First-principles data

PtCoO2 (space group R-3m), at 4.5 GPa
functional: PET-MAD-S 1.6 (machine-learned potential)
volume: 10 Å³ per atom

NiCu (space group P4/nmm)
functional: DFT-PBEsol
formation energy: 0.0 eV per atom

Cu2SnAg (space group P-6m2)
functional: PET-OMat-S (machine-learned potential)
remark: without LO-TO splitting
highest zone-center phonon: 229 cm⁻¹

PtNi2GeSi2 (space group Pmm2)
functional: DFT-PBEsol
lowest optical phonon at the zone centre (negative if imaginary): 56.07 cm⁻¹